| formula | symmetry | case | functional | result |
|---|---|---|---|---|
| ZnSiO3 | R3c | - | rigid-ion Morse (force field) | elastic constant C44 50.61 GPa; highest zone-centre vibration of the computed cell 935.7 cm⁻¹; Poisson's ratio (Hill average) 0.326; longitudinal speed of sound in a polycrystal 7.390 km/s; transverse speed of sound in a polycrystal 3.758 km/s; elastic Debye temperature 606.2 K |
| Cu2ScAlO4 | R-3m | 1 + 1 superlattice | MACE-MPA-0+D3(BJ) (machine-learned potential) | elastic constant C44 27.88 GPa; Poisson's ratio (Hill average) 0.338; longitudinal speed of sound in a polycrystal 6.797 km/s; transverse speed of sound in a polycrystal 3.366 km/s; elastic Debye temperature 499.3 K |